grain boundary diffusion of Hf along the Σ5 (210)[001] symmetric tilt grain boundary in fcc Cu | RPBE (remark: the same calculation in r2SCAN missed its lab check) | relative stability of substitutional Hf (energy above the lowest-energy Hf state there): 0.19 eV | energy difference between the substitutional Hf–vacancy pair on Cu sites and the most stable state of Hf there: 0.00 eV | relative energy of the Hf interstitial or interstitialcy, referenced to the most stable Hf state there: 0.26 eV